First-principles data

Calculations on GaAlB2N4 (Amm2) (-1% uniaxial strain along [100]) with HSE06@PBE yield a calculated smallest direct gap of 4.541 eV.
Calculations on AlN (-1% strain applied along the [0001] axis) with GW (G₀W₀@LDA) yield a calculated smallest direct gap of 5.689 eV. Experiment gives unstrained AlN (wurtzite, P63mc) a band gap of 6.02 eV (298 K).
Calculations on SnSiO4 (P-421m) (on the lattice of SnGeO4) with PBE0@PBE yield a calculated smallest direct gap of 3.757 eV.
Calculations on PdN6H12O4 (C2/m, #12) with r²SCAN+rVV10 (remark: doubtful: the cells may be in different spin or electronic states, so their differences needn't come from the stated change) yield a calculated smallest direct gap of 0.258 eV.